First-principles data

BaAu2SiSe4 (space group I222) was studied in MACE-MPA-0 (machine-learned potential), where its polycrystalline shear modulus in the Voigt-Reuss-Hill approximation equals 5.67 GPa, its Young's modulus E in the Hill approximation equals 15.27 GPa, its Poisson's ratio (Voigt–Reuss–Hill average) equals 0.346, its longitudinal wave speed cL in a polycrystal equals 1.961 km s⁻¹, its transverse elastic wave velocity in the polycrystal equals 0.952 km s⁻¹ and its elastic Debye temperature θD equals 103.6 K.
Within MACE-MPA-0 (machine-learned potential), La2Ni4AlSi3 (space group P-4m2) is found to have a polycrystalline shear modulus in the Voigt-Reuss-Hill approximation of 49.14 GPa, a Young's modulus E in the Hill approximation of 126.6 GPa, a second-order elastic constant C11 of 176.9 GPa, a second-order elastic constant C12 of 45.65 GPa, a second-order elastic constant C13 of 75.99 GPa and a second-order elastic constant C33 of 148.5 GPa.
Within MACE-MPA-0 (machine-learned potential), Tl2MnGeTe4 (space group I-42m) is found to have a polycrystalline shear modulus in the Voigt-Reuss-Hill approximation of 8.46 GPa, a Young's modulus E in the Hill approximation of 22.31 GPa, a Poisson's ratio (Voigt–Reuss–Hill average) of 0.319, a longitudinal wave speed cL in a polycrystal of 2.196 km s⁻¹, a transverse elastic wave velocity in the polycrystal of 1.133 km s⁻¹ and an elastic Debye temperature θD of 117.8 K.
CaAuGa6 (space group P4/mmm) was studied in MACE-MPA-0 (machine-learned potential), where its polycrystalline shear modulus in the Voigt-Reuss-Hill approximation equals 18.32 GPa, its Young's modulus E in the Hill approximation equals 49.36 GPa, its second-order elastic constant C11 equals 70.90 GPa, its second-order elastic constant C12 equals 36.19 GPa, its second-order elastic constant C13 equals 48.66 GPa and its second-order elastic constant C33 equals 81.49 GPa.
Ti4TaCu5 (space group P4/mmm) was studied in PET-OMat-S (machine-learned potential), where its polycrystalline shear modulus in the Voigt-Reuss-Hill approximation equals 25.78 GPa, its Young's modulus E in the Hill approximation equals 72.52 GPa, its second-order elastic constant C11 equals 132.0 GPa, its second-order elastic constant C12 equals 127.0 GPa, its second-order elastic constant C13 equals 122.5 GPa and its second-order elastic constant C33 equals 166.1 GPa.
AlSb (space group Pa-3) was studied in WC, where its polycrystalline shear modulus in the Voigt-Reuss-Hill approximation equals 30.86 GPa, its Young's modulus E in the Hill approximation equals 77.89 GPa, its second-order elastic constant C11 equals 92.91 GPa, its second-order elastic constant C12 equals 35.36 GPa, its second-order elastic constant C44 equals 32.33 GPa and its Poisson's ratio (Voigt–Reuss–Hill average) equals 0.262. When AlSb (F-43m) is measured, the shear modulus is 32.5 GPa (isotropic average) and the Young's modulus is 83 GPa (polycrystal, 298 K). When AlSb (zincblende, F-43m) is measured, the Poisson's ratio is 0.33.
La5ScSb6 (space group C2/m) was studied in PET-MAD-S 1.6 (machine-learned potential), where its polycrystalline shear modulus in the Voigt-Reuss-Hill approximation equals 27.75 GPa, its Young's modulus E in the Hill approximation equals 70.13 GPa, its Poisson's ratio (Voigt–Reuss–Hill average) equals 0.264, its longitudinal wave speed cL in a polycrystal equals 3.772 km s⁻¹, its transverse elastic wave velocity in the polycrystal equals 2.137 km s⁻¹ and its elastic Debye temperature θD equals 219.5 K.
Ba2AlNbO6 (space group Fm-3m) was studied in SevenNet-l3i5 (machine-learned potential), where its polycrystalline shear modulus in the Voigt-Reuss-Hill approximation equals 86.70 GPa, its Young's modulus E in the Hill approximation equals 220.3 GPa, its second-order elastic constant C11 equals 235.6 GPa, its second-order elastic constant C12 equals 122.3 GPa, its second-order elastic constant C44 equals 115.3 GPa and its Poisson's ratio (Voigt–Reuss–Hill average) equals 0.271.
Y6Ir4AgAu (space group I4/mmm) (fixed Y6Cu4AgAu cell) was studied in MACE-MPA-0 (machine-learned potential), where its polycrystalline shear modulus in the Voigt-Reuss-Hill approximation equals 35.10 GPa, its Young's modulus E in the Hill approximation equals 92.96 GPa, its second-order elastic constant C11 equals 144.2 GPa, its second-order elastic constant C12 equals 62.73 GPa, its second-order elastic constant C13 equals 66.76 GPa and its second-order elastic constant C33 equals 115.4 GPa.
Within EAM (force field), Pt5Pd3 (space group R-3m) is found to have a polycrystalline shear modulus in the Voigt-Reuss-Hill approximation of 65.14 GPa, a Young's modulus E in the Hill approximation of 181.3 GPa, a second-order elastic constant C11 of 382.4 GPa, a second-order elastic constant C12 of 237.9 GPa, a second-order elastic constant C13 of 221.9 GPa and a second-order elastic constant C33 of 377.7 GPa.
Within PET-OMat-S (machine-learned potential), SrBaBi (space group I4/mmm) is found to have a polycrystalline shear modulus in the Voigt-Reuss-Hill approximation of 15.88 GPa, a Young's modulus E in the Hill approximation of 38.26 GPa, a second-order elastic constant C11 of 38.96 GPa, a second-order elastic constant C12 of 4.48 GPa, a second-order elastic constant C13 of 13.85 GPa and a second-order elastic constant C33 of 60.98 GPa.
BaSr4Ca4 (space group I4/mmm) was studied in SevenNet-l3i5 (machine-learned potential), where its polycrystalline shear modulus in the Voigt-Reuss-Hill approximation equals 5.53 GPa, its Young's modulus E in the Hill approximation equals 14.61 GPa, its second-order elastic constant C11 equals 23.10 GPa, its second-order elastic constant C12 equals 5.21 GPa, its second-order elastic constant C13 equals 12.20 GPa and its second-order elastic constant C33 equals 17.10 GPa.